First-principles data

With r2SCAN meta-GGA, we obtain for Tl₂VF₆ (Fm3̄m) (uniaxial [111] strain of -0.8%) (remark: doubtful: the cells may be in different spin or electronic states, so their differences needn't come from the stated change; without LO-TO splitting) an ω_max(Γ) of 594 cm-1.

With MACE-MPA-0+D3(BJ) (machine-learned potential), we obtain for CaMgAsCl (R-3m) (remark: without LO-TO splitting) an ω_max(Γ) of 293 cm-1.

With DFT (PBEsol), we obtain for Rb₂YBiTe₄ (P2/m) (remark: without LO-TO splitting) an ω_max(Γ) of 162 cm-1.

With r2SCAN meta-GGA, we obtain for Mg2SiGeP4 (I-4) (remark: without LO-TO splitting) an ω_max(Γ) of 470 cm-1.